First-principles data

Pd3Te2 (Ibam), (010) surface, 5.5 Å film | PET-OMat-S (machine-learned potential) | surface energy: 0.33 J/m²
FePd₄ (110) surface (#87), thickness t = 8.6 Å | DFT (r2SCAN) | net magnetic moment: 0.93 μB per atom
VPd2Au (R3m), (11-20) surface, 6.9 Å film | DFT (r2SCAN) | mean distance to the nearest neighbour: 2.517 Å | distance between the film's outermost nuclei: 5.679 Å | shortest distance between two atoms: 2.253 Å
tetragonal scheelite BiVO₄ (#88), vanadium-site zirconium (Zr_V), site fraction 1/4 | hybrid DFT (HSE06) (remark: doubtful: it includes the strain energy of another functional's geometry) | substitution energy: -0.23 eV
La3Co2Ge4 (C2/m), Si substituting for Ge (3-fold site), 1 in 12 | DFT (PBEsol) | substitution energy: -0.14 eV
Zr₄CSb₂As (112̄0) surface (#164), thickness t = 7.2 Å | DFT (r2SCAN) | work function: 4.07 eV
AcZnPO (#129) | SevenNet-l3i5 (machine-learned potential) | formation energy: -1.89 eV per atom
Mg2PN3 (Cmc21), In substituting for Mg, 1 in 16 | DFT (r2SCAN) | lattice constant a: 9.776 Å | lattice constant b: 5.675 Å | lattice constant c: 4.754 Å | mean distance from the doped site to its 4 nearest neighbours: 2.321 Å | change in volume per atom: 1.937 %
Ba₅Ga₅Si (#187), neutral silicon self-interstitial (Siᵢ), supercell of 33 atoms | r²SCAN+SOC | density of states within about 0.4 eV of the Fermi level: 0.408 states/eV per atom
Zn₂SnSiP₄ (#82), phosphorus-site arsenic (As_P), site fraction 1/16 | DFT (r2SCAN) | lattice constant a: 5.528 Å | lattice constant c: 10.92 Å | mean distance from the doped site to its 4 nearest neighbours: 2.453 Å | change in volume per atom: 0.747 %
RbSnCl3 (P21/m), (100) surface, 22.0 Å film | MACE-MPA-0+D3(BJ) (machine-learned potential) | surface energy: 0.22 J/m²
Sc₂Pd₅Au₅ (#12) | rVV10 | density of states within about 0.4 eV of the Fermi level: 0.328 states/eV per atom
Ba₂CdB₂O₆ (100) surface (#12), thickness t = 8.5 Å | hybrid DFT (HSE06) | surface energy: 0.68 J/m²
Co₅Al₆ (#12), aluminum-site tin (Sn_Al) (12-fold site), site fraction 1/18 | hybrid DFT (HSE06) | density of states within about 0.4 eV of the Fermi level: 0.256 states/eV per atom
W4ReS9Te (Cm) | rVV10 | density of states within about 0.4 eV of the Fermi level: 0.349 states/eV per atom | spin polarisation near the Fermi level: 9.30 % | largest spin moment on one atom: 0.472 μB
Ti2Te3 (C2/m) | DFT (PBEsol) | volume: 23.4 Å³ per atom